{"compound": "Ir2PtNi", "space_group": "#119", "method": "RPA@r2SCAN", "formation energy [eV/atom]": 0.0}
{"compound": "YCuSi", "space_group": "#189", "method": "PET-OMat-S (machine-learned potential)", "formation energy [eV/atom]": -0.6}
{"compound": "tetragonal scheelite LuNbO4", "system": "+1% biaxial strain in the (001) plane, other dimensions held", "method": "HSE06", "theoretical direct band gap [eV]": 5.420}
{"compound": "Hf2S", "space_group": "#194", "system": "+2.4% uniaxial strain along [11-20], other dimensions held", "method": "PBEsol", "remark": "without LO-TO splitting", "highest optical phonon frequency at Γ [cm^-1]": 315}
{"compound": "Zn2Ge2P3Sb", "space_group": "#5", "method": "PET-OMat-S+D3(BJ) (machine-learned potential)", "lowest optical-branch frequency at the BZ center (negative for an imaginary mode) [cm^-1]": 74.62}
{"compound": "chalcostibite CuSbS2", "space_group": "Pnma", "system": "-0.8% uniaxial strain along [010]", "measured": "CuSbS2 (Pnma): optical gap 1.5 eV (surface oxidised to antimony oxide, optical measurements)", "method": "RS-DDH", "theoretical energy band gap [eV]": 1.6}
{"compound": "Co2Pt2Al", "space_group": "#12", "method": "MACE-MPA-0 (machine-learned potential)", "bulk modulus B0 [GPa]": 206}
{"compound": "K4AuICl2", "space_group": "#10", "method": "r2SCAN", "avg. distance from K to its 6 NNs [Å]": 3.300}
{"compound": "CaMg3H4N4", "space_group": "#3", "method": "AM05", "average electron effective mass [m_0]": 0.31}
{"compound": "PbB2GeO6", "space_group": "#148", "system": "on the lattice of CaB2GeO6", "method": "B3LYP", "lowest optical-branch frequency at the BZ center (negative for an imaginary mode) [cm^-1]": 112.1}
{"compound": "CaTe2", "space_group": "#140", "method": "PET-OMAD-S (machine-learned potential)", "mean atomic volume [Å³ per atom]": 30}
{"compound": "Ti3Pt3Ge2C", "space_group": "#119", "method": "TASK", "average electron effective mass [m_0]": 0.34}
{"compound": "HgZn2SeTe2", "space_group": "#44", "system": "-0.5% uniaxial strain along [010]", "method": "HSE06", "lowest optical-branch frequency at the BZ center (negative for an imaginary mode) [cm^-1]": 31.11}
{"compound": "Al5N2As2Sb", "space_group": "R3m", "method": "HLE17", "average DOS within approximately ±0.2 eV of the Fermi level [states/eV per atom]": 0.098}
{"compound": "BeCd4Te5", "space_group": "#82", "system": "at 2 GPa", "method": "r2SCAN", "theoretical direct band gap [eV]": 1.725}
{"compound": "SrCa2LaRh", "space_group": "P4/mmm", "method": "MS-B86bl", "average DOS within approximately ±0.2 eV of the Fermi level [states/eV per atom]": 0.823}